## ordered Mo0.5W0.5S2 (space group P-6m2)
HSE06+D3(BJ) results
volume per atom: 17 Å³/atom

## HfV2MoO6 (space group R3)
HSE results
remark: doubtful: the run may have ended in a false, metastable or unconverged electronic or spin state
largest atomic spin magnetic moment: 2.435 Bohr magnetons

## Ti6PtTe2 (space group P-62m)
GGA-PBEsol results
lowest ω_opt(Γ) (< 0 if imaginary): 88.23 cm⁻¹
phonon-induced electrical resistivity parallel to the basal plane at 300 K: 198.1 micro-ohm cm
300 K lattice-scattering resistivity along c: 29.63 micro-ohm cm
λ_ep: 0.328
conduction-electron mean free path at 300 K: 3.429 nm

## ordered Rb0.75Na0.25HPo (space group Imm2)
r²SCAN results
volume per atom: 32 Å³/atom

## MgAgGaTe3 (space group Cm)
optPBE-vdW results
bulk modulus K: 37 GPa

## Cs2Au2Se3S (space group Amm2)
GGA-PBEsol results
bulk modulus K: 22 GPa

## CdPbTeO6 (space group P312)
SevenNet-l3i5 (machine-learned potential) results
enthalpy of formation: -1.0 eV atom⁻¹

## ordered Cd0.75Zn0.25Te0.75S0.25 (space group Pmm2), +2% uniaxial strain along [001]
HSE results
lowest ω_opt(Γ) (< 0 if imaginary): 34.06 cm⁻¹

## ordered Cd0.5Zn0.5S0.875Se0.125 (space group P3m1)
HSE results
calculated bandgap: 1.8 eV

## ZnZrF6 (space group R-3), +1.6% uniaxial strain along [0001]
GGA-PBEsol results
elastic strain energy: 0.620 meV atom⁻¹
uniaxial stress σ (positive in tension): 0.777 GPa

## Y2S (space group P6_3mc), on the lattice of Sc2S
LDA results
D(E) averaged from about 0.2 eV below to about 0.2 eV above E_F: 0.613 states/eV per atom

## Ag3Tl2BiO6 (space group C2/m), +1.6% biaxial strain in the (100) plane
GGA-PBEsol results
calculated minimum vertical band gap: 1.372 eV

## As4Se3 (space group R-3m)
vdW-DF3-opt1 results
enthalpy of formation: -0.1 eV atom⁻¹

## B20 CrGe (space group P2_13)
LDA results
remark: doubtful
volume per atom: 13 Å³/atom

## CdSnZn2Te4 (space group I-4), -0.75% uniaxial strain along [001]
GGA-PBEsol results
remark: without LO-TO splitting
highest optical phonon frequency at Γ: 178 cm⁻¹

## HfSn2GeO8 (space group Cmm2)
LDA results
effective mass of electrons: 0.27 m_e

## Ti3Zn2Al (space group P4/mmm)
PET-OMat-S (machine-learned potential) results
lowest ω_opt(Γ) (< 0 if imaginary): 105.3 cm⁻¹

## chalcopyrite ZnSnAs2
HSE12s results
calculated minimum vertical band gap: 0.786 eV
expt.: band gap = 0.7 eV

## ordered Ba0.8Ca0.2Te (space group R-3m)
PET-OMat-S (machine-learned potential) results
polycrystalline shear modulus in the Voigt-Reuss-Hill approximation: 16.80 GPa
Hill Young's modulus E_H: 42.34 GPa
elastic modulus C11: 49.52 GPa
elastic modulus C12: 16.51 GPa
elastic modulus C13: 21.55 GPa
elastic modulus C33: 46.32 GPa

## SrRuTeO6 (space group P312)
HSE results
lattice parameter a: 5.219 angstrom
lattice constant c: 5.382 angstrom
crystallographic density D_x: 5.394 g/cm^3
mean nearest-neighbor separation: 2.005 angstrom
shortest bond length from Ru to its first coordination sphere: 1.985 angstrom
longest Ru bond length in the first coordination shell: 1.985 angstrom

## In5GaP5Sb (space group Pmm2)
GGA-PBEsol results
θ_D from the mean sound velocity: 277.3 K

## ordered In0.5Ga0.25Al0.25Sb0.75As0.25 (space group P1), -1% biaxial strain in the (001) plane
PBEsol0 results
volume per atom: 29 Å³/atom

## ordered Mg0.5Cd0.25Zn0.25O (space group P4mm), -3% biaxial strain in the (001) plane
B3LYP results
calculated minimum vertical band gap: 3.374 eV

## TaFeIr2 (space group I-4m2), on the lattice of CrFeIr2
PET-OMat-S (machine-learned potential) results
lowest ω_opt(Γ) (< 0 if imaginary): 162.3 cm⁻¹